First-principles data

r2SCAN meta-GGA gives the Ge–C complex, with Ge substituting for Si and C sitting off-center in the Ni vacancy, in nickel monosilicide (NiSi) (Pnma) (structure type: MnP, supercell: 96 sites, pair distance: 3.04 Å, site-to-site distance: 2.39 Å, shared host neighbors: none, C coordination: 4 Si + 1 Ni) (remark: not checked against measurements; may include binding to the vacancy beside C) a pair binding energy (positive when binding is favorable) of 0.142 eV.
PBEsol on rescaled r2SCAN geometries gives the Cl-F pair (Cl off-centre on a vacant Ru site and F off-centre on a vacant Ru site) in hexagonal ruthenium (Ru) (P6₃/mmc) (96-site supercell, 2.94 Å apart, on lattice sites 3.79 Å apart, sharing no host neighbours, Cl beside 3 Ru, F beside 3 Ru) (remark: the same calculation in r2SCAN missed its lab check on indium's pairs in Cu and Ag; may include binding to the vacancies beside the guests) a pair binding energy (positive when binding is favorable) of 0.213 eV.
RPBE-D3(0) on r2SCAN+rVV10 geometries gives one selenium atom on suspended defect-free monolayer 1H-WS₂ (remark: barely checked against measurements) an energy required to remove the atom from its most stable site to the free-atom state of 1.39 eV.
PBEsol on rescaled r2SCAN geometries predicts that interstitial B paired with Al substituting for Mo in molybdenum (Mo) (Im3̄m) (separated by 2.21 Å, 4 host atoms adjacent to both, 5 Mo around B, 108-site supercell) (remark: not checked against measurements; too high if a lone guest has a lower form; the interaction reaches far, so further shells and periodic images may matter) has a pair binding energy (positive when binding is favorable) of -0.325 eV.
RPBE on r2SCAN+rVV10 geometries predicts that one Ga atom on free-standing monolayer 1H-WS2 with two neighbouring S vacancies in the upper face (remark: the same calculation in r2SCAN+rVV10 missed its lab check) has a −ΔE_ads at the most stable site, relative to the free atom of 1.61 eV, an E_TS − E_free atom for penetration through the sheet of 2.78 eV, an energy of the lowest-energy site referenced to the adatom on the pristine sheet of -1.31 eV and an energy relative to an adatom on the pristine sheet at the transition state for passing through of 3.08 eV.
rev-vdW-DF2 on r2SCAN+rVV10 geometries gives one Si atom on free-standing graphene bearing a 21.8° tilt boundary built from pentagons and heptagons (remark: barely checked against measurements; a lower site may be missing) an energy required to remove the atom from its most stable site to the free-atom state of 1.72 eV and an energy of the deepest site relative to adsorption on the pristine sheet of -1.04 eV.
rev-vdW-DF2 on r2SCAN+rVV10 geometries predicts that one lead atom on an unsupported 1T-phase PtS₂ monolayer with one sulfur vacancy on the upper side (remark: the same calculation in r2SCAN+rVV10 missed its lab check) has a −ΔE_ads at the most stable site, relative to the free atom of 3.48 eV and an energy of the lowest-energy site referenced to the adatom on the pristine sheet of -1.75 eV.
r2SCAN+rVV10 gives single Pb atom on freestanding h-BN monolayer with a 21.8° tilt grain boundary of pentagon-heptagon (5-7) pairs containing N-N bonds (remark: this method missed its lab check) a −ΔE_ads at the most stable site, relative to the free atom of 1.31 eV, an E_TS − E_free atom for penetration through the sheet of 3.96 eV, an E_f at the lowest-energy site (μ_Pb = bulk Pb) of 1.79 eV, a saddle-point energy for Pb permeation through the sheet, relative to bulk Pb of 7.06 eV, an energy of the lowest-energy site referenced to the adatom on the pristine sheet of -0.78 eV and an energy relative to an adatom on the pristine sheet at the transition state for passing through of 4.49 eV.
rev-vdW-DF2 on r2SCAN+rVV10 geometries gives free-standing defect-free H-phase WSe₂ monolayer with one Cr adatom, at 6% biaxial tensile strain (remark: the same calculation in r2SCAN+rVV10 missed its lab check) a −ΔE_ads at the most stable site, relative to the free atom of 2.33 eV.
rev-vdW-DF2 on r2SCAN+rVV10 geometries predicts that free-standing defect-free H-phase WSe₂ monolayer with one Mn adatom, at 6% biaxial tensile strain (remark: the same calculation in r2SCAN+rVV10 missed its lab check) has a −ΔE_ads at the most stable site, relative to the free atom of 2.37 eV and an E_TS − E_free atom for penetration through the sheet of -0.68 eV.
PBEsol on rescaled r2SCAN geometries gives the Ta-S complex formed by replacing two Cu atoms with one Ta and one S in copper (Cu) (Fm3̄m) (108-site cell, d = 3.94 Å (sites 3.57 Å apart), no host neighbours in common) (remark: the same calculation in r2SCAN missed its lab check on indium's pairs in Cu and Ag; the interaction reaches far, so further shells and periodic images may matter) a pair binding energy (positive when binding is favorable) of -0.174 eV.
RPBE on rescaled r2SCAN geometries predicts that interstitial C paired with interstitial N in ruthenium monoaluminide (RuAl) (Pm3̄m) (CsCl type structure, 108-site supercell, 3.02 Å apart, sharing 2 host neighbours, C beside 2 Al and 4 Ru, N beside 2 Al and 4 Ru) (remark: not checked against measurements) has a pair binding energy (positive when binding is favorable) of -0.119 eV.